Computed values

| Formula | Theory | Remark | Energy change on adsorbing an isolated atom on the surface (negative if bound) [eV] |
|---|---|---|---|
| Re/Cu(110) (single adatom) | DFT-PBEsol | the same calculation in r2SCAN+rVV10 missed its lab check on metal adatoms; the adatom is metastable, as it's lower once it enters or rearranges the surface; functionals disagree on its spin | -4.600 |